Simulation summary

PBEsol+DMFT run on half-Heusler PtTiGe, +1.2% shear strain between [001] and [110] finished: long-time d-shell moment in the paramagnet (maximum over sites) = 0.000 μB, instantaneous d-shell moment (maximum over sites) = 1.573 μB
DD-RSH-CAM run on C2H6N4Se2 (P21/c), at 3 GPa finished: theoretical band gap = 2.66 eV
PET-OMat-S (machine-learned potential) run on Co3Sr2O5 (Cmmm) (remark: without LO-TO splitting) finished: highest phonon wavenumber at q = 0 (without LO–TO splitting) = 543 cm⁻¹
DFT-LDA run on CH6BF4N3 (R3m), at 6 GPa finished: harmonic average of the effective mass of holes over crystal directions = 2.569 mₑ
DFT (r2SCAN) run on Pb3BeS4 (I-42m) finished: average volume per atom = 28.8 Å³ per atom
HSE12s run on CdBAsO5 (P3121), on the lattice of CaBAsO5 finished: theoretical band gap = 3.56 eV
hybrid DFT (HSE06) run on CoCa3O (Pm-3m), spins 120° spiral finished: theoretical band gap = 0.00 eV
r2SCAN+rVV10 run on AlPt (R-3m) finished: calculated density = 10.94 g/cm3, nearest-neighbor distance averaged over all atoms = 2.455 Å, cell length a = 4.109 Å, c = 13.83 Å, mean distance d_avg of the 7 nearest atoms from the Al site = 2.662 Å [lab value: AlPt (P213): density = 12.8 g/cm³ (X-ray)]
PBEsol+DMFT run on KVS2O8 (C2/m) finished: long-time d-shell moment in the paramagnet (maximum over sites) = 1.969 μB, instantaneous d-shell moment (maximum over sites) = 2.151 μB
hybrid DFT (HSE06) run on KAlTe2 (P42/m) finished: theoretical minimum vertical band gap = 3.123 eV, harmonic average of the effective mass of holes over crystal directions = 0.938 mₑ
rMS-RPBEl run on Zn7Ta (Fm-3m) finished: electronic density of states near the Fermi level (within about 0.2 eV) = 0.274 states/eV per atom
PET-OMat-S (machine-learned potential) run on RbRhS2 (R-3m) finished: average volume per atom = 21.4 Å³ per atom